Simulation summary

RPBE//r2SCAN+rVV10 run on bare Rh(100) following fluorine adsorption, 0.9 × 10¹⁴ cm⁻² F added, removal of one surface atom as Rh(g), cell area 1.15 nm² (remark: not checked against measurements; an upper bound) finished: ΔE_rem (minimum over sites found, any ligands supplied by the surface) = 5.38 eV